Within r²SCAN, an extra Ti atom in amorphous HfSiO4 (charge +1, Fermi level at mid-gap, mean over cells' lowest sites) (remark: not checked against measurements; a learned potential made the glass; charge or spin leaves the guest in some cells) is found to have a solution energy referenced to bulk Ti of -0.46 eV and a solution energy (atomic Ti reference) of -5.10 eV.